Simulation summary

DFT-r2SCAN gives YMg2Ge [P4/mmm] a smallest magnesium–magnesium separation d_min of 3.05 angstrom and an Y–Ge nearest-neighbor distance of 3.05 angstrom.
r²SCAN+U+rVV10 predicts that Cs2TlMnCl6 [Fm-3m] has a Mn–Cl nearest-neighbor distance of 2.47 angstrom, a Tl–Cl nearest-neighbor distance of 2.82 angstrom and a Cs–Cl nearest-neighbor distance of 3.74 angstrom.
DFT-r2SCAN predicts that ZrTi2C2 [R-3m, No. 166] has a Ti–C nearest-neighbor distance of 2.11 angstrom and a Zr–C nearest-neighbor distance of 2.35 angstrom.
DFT-r2SCAN gives Ta8Ru [I4/mmm] a Ta–Ru nearest-neighbor distance of 2.79 angstrom and a smallest tantalum–tantalum separation d_min of 2.83 angstrom.
DFT-r2SCAN gives CaLa2YRu [P4/mmm, No. 123] a La–Ru nearest-neighbor distance of 2.79 angstrom, an Y–Ru nearest-neighbor distance of 2.80 angstrom and a Ca–Y nearest-neighbor distance of 3.95 angstrom.
r²SCAN+rVV10 predicts that KAc2Cl7 [R-3m, No. 166] has an Ac–Cl nearest-neighbor distance of 2.84 angstrom and a K–Cl nearest-neighbor distance of 3.20 angstrom.
r²SCAN+rVV10 gives K3NdAc2Te6 [C2/m, No. 12] a Nd–Te nearest-neighbor distance of 3.20 angstrom, an Ac–Te nearest-neighbor distance of 3.31 angstrom and a K–Te nearest-neighbor distance of 3.50 angstrom.
r²SCAN+U gives LiNpBr6 [R-3, No. 148] a Np–Br nearest-neighbor distance of 2.70 angstrom and a Li–Br nearest-neighbor distance of 2.78 angstrom.
DFT-r2SCAN gives Cr2FeIr [Immm, No. 71] a smallest chromium–chromium separation d_min of 2.59 angstrom and a Fe–Ir nearest-neighbor distance of 2.59 angstrom.
DFT-r2SCAN gives CuSeF [Pmn21, No. 31] a Cu–F nearest-neighbor distance of 1.95 angstrom and a Cu–Se nearest-neighbor distance of 2.34 angstrom.
DFT-r2SCAN predicts that Pd2PtPb [P4/mmm, No. 123] has a smallest palladium–palladium separation d_min of 2.88 angstrom and a Pt–Pb nearest-neighbor distance of 2.88 angstrom.
r²SCAN+rVV10 predicts that PrSm3S6 [P21/m, No. 11] has a Sm–S nearest-neighbor distance of 2.71 angstrom and a Pr–S nearest-neighbor distance of 2.93 angstrom.
r²SCAN+rVV10 predicts that FrNaPo [P4/nmm] has a Na–Po nearest-neighbor distance of 3.23 angstrom and a Fr–Po nearest-neighbor distance of 4.02 angstrom.
DFT-r2SCAN predicts that PrDyO2(OH)2 [Pm, No. 6] has an O–H nearest-neighbor distance of 0.96 angstrom, a Dy–O nearest-neighbor distance of 2.28 angstrom and a Pr–O nearest-neighbor distance of 2.36 angstrom.
r²SCAN+rVV10 predicts that C11H11FN2OS [P-1, No. 2] has a H–N nearest-neighbor distance of 1.02 angstrom, a C–H nearest-neighbor distance of 1.08 angstrom, a C–O nearest-neighbor distance of 1.22 angstrom, a C–N nearest-neighbor distance of 1.33 angstrom, a C–F nearest-neighbor distance of 1.36 angstrom and a smallest carbon–carbon separation d_min of 1.38 angstrom.
r²SCAN+rVV10 predicts that FrMnSe2 [C2/c, No. 15] has a Mn–Se nearest-neighbor distance of 2.39 angstrom and a Fr–Se nearest-neighbor distance of 3.74 angstrom.
DFT-r2SCAN predicts that CeGdOs2P2O2 [P4mm, No. 99] has a Gd–O nearest-neighbor distance of 2.30 angstrom, a Ce–O nearest-neighbor distance of 2.33 angstrom and an Os–P nearest-neighbor distance of 2.33 angstrom.
DFT-r2SCAN predicts that Ti5NbSn2 [P-4m2, No. 115] has a Ti–Nb nearest-neighbor distance of 2.60 angstrom, a smallest titanium–titanium separation d_min of 2.64 angstrom and a Ti–Sn nearest-neighbor distance of 2.90 angstrom.
DFT-r2SCAN gives KY(SeO4)2 [C2/m, No. 12] a Se–O nearest-neighbor distance of 1.61 angstrom, an Y–O nearest-neighbor distance of 2.22 angstrom and a K–O nearest-neighbor distance of 2.85 angstrom.
DFT-r2SCAN predicts that Y4Pt3Ga16 [P4/mmm, No. 123] has a Pt–Ga nearest-neighbor distance of 2.54 angstrom, a smallest gallium–gallium separation d_min of 2.57 angstrom and an Y–Ga nearest-neighbor distance of 2.98 angstrom.
DFT-r2SCAN predicts that Ba2NiAsN [P4/mmm] has a Ni–N nearest-neighbor distance of 1.75 angstrom, a Ba–N nearest-neighbor distance of 2.93 angstrom and a Ba–As nearest-neighbor distance of 3.41 angstrom.
DFT-r2SCAN gives C15 PuCo2 [Fd-3m, No. 227] a smallest cobalt–cobalt separation d_min of 2.53 angstrom and a Pu–Co nearest-neighbor distance of 2.96 angstrom.
DFT-r2SCAN predicts that Zr6CuAl [I4/mmm, No. 139] has a Zr–Al nearest-neighbor distance of 2.92 angstrom, a Zr–Cu nearest-neighbor distance of 2.92 angstrom and a smallest zirconium–zirconium separation d_min of 3.18 angstrom.
r²SCAN+U gives KNiPuBr6 [P-31c, No. 163] a Ni–Br nearest-neighbor distance of 2.59 angstrom, a Pu–Br nearest-neighbor distance of 2.89 angstrom and a K–Br nearest-neighbor distance of 3.29 angstrom.
r²SCAN+rVV10 predicts that Cs3LaDy2Se6 [C2/m, No. 12] has a Dy–Se nearest-neighbor distance of 2.89 angstrom, a La–Se nearest-neighbor distance of 3.01 angstrom and a Cs–Se nearest-neighbor distance of 3.52 angstrom.
DFT-r2SCAN gives Ti2MoSn [P4/mmm, No. 123] a Ti–Mo nearest-neighbor distance of 2.75 angstrom and a Ti–Sn nearest-neighbor distance of 2.90 angstrom.
r²SCAN+U gives CsSrNpBr6 [P-31c, No. 163] a Np–Br nearest-neighbor distance of 2.92 angstrom, a Sr–Br nearest-neighbor distance of 3.05 angstrom and a Cs–Br nearest-neighbor distance of 3.65 angstrom.
r²SCAN+rVV10 gives Na3Sr2YbSb2As [Amm2, No. 38] a Na–As nearest-neighbor distance of 2.96 angstrom, an Yb–As nearest-neighbor distance of 3.06 angstrom, a Na–Sb nearest-neighbor distance of 3.10 angstrom and a Sr–As nearest-neighbor distance of 3.29 angstrom.
DFT-r2SCAN predicts that Zr3Rh [I-42m, No. 121] has a Zr–Rh nearest-neighbor distance of 2.70 angstrom.
DFT-r2SCAN predicts that MgRuGa [Pmmm] has a Ru–Ga nearest-neighbor distance of 2.50 angstrom and a Mg–Ru nearest-neighbor distance of 2.73 angstrom.
r²SCAN+rVV10 predicts that BaTaNbS6 [P3, No. 143] has a Nb–S nearest-neighbor distance of 2.41 angstrom, a Ta–S nearest-neighbor distance of 2.42 angstrom and a Ba–S nearest-neighbor distance of 3.14 angstrom.
DFT-r2SCAN gives LaPtCuAl5 [Imm2, No. 44] a Cu–Al nearest-neighbor distance of 2.34 angstrom, a Pt–Al nearest-neighbor distance of 2.41 angstrom and a La–Cu nearest-neighbor distance of 3.19 angstrom.